Simulation summary

Formula, Symmetry, System, Functional, Remark, WF [eV]
U2PN2 (11-20), "P-3m1, #164", 5.6 Å thick, DFT-LDA, -, 3.15
Fe2CuAl3, -, "slab model of the (110) surface, around 8 angstroms thick, outermost copper swapped out for silver", HSE06 hybrid DFT, doubtful, 4.62
In2Te, -, "slab model of the (100) surface, ≈9-Å-thick layer", DFT-LDA, doubtful, 4.35
Ca2Zn3In, Cm, "(010) surface, 6.8 Å film", HSEsol, -, 3.70
YRh2Ga2, -, "slab model of the (100) surface, thickness ≈ 8 Å, indices referred to the ordered cell, Al substituted for the outermost Ga", r2SCAN meta-GGA, -, 4.01
TaFeGe (010), "Pnma, #62", 7.6 Å thick, TM, -, 4.64
NiCu2Al (11-20), "R3m, #160", 7.9 Å thick, DFT (PBEsol), -, 4.32
BaIrPdIn2 (100), "P4/nmm, #129", 7.0 Å thick, HSE06 hybrid DFT, -, 3.56
Ru2BiO6 (11-20), "P-31m, #162", 10.4 Å thick, DFT (PBEsol), -, 5.27
PdV2S2Se4, "C2/m, #12", "atomically thin sheet, 2 layers thick", DFT-LDA, -, 5.68
Sc4Zr5 (110), "I4/mmm, #139", 20.2 Å thick, DFT (PBEsol), -, 3.32
Ti2Pt3Zn2 (0001), "R-3m, #166", 19.9 Å thick, DFT (PBEsol), -, 4.50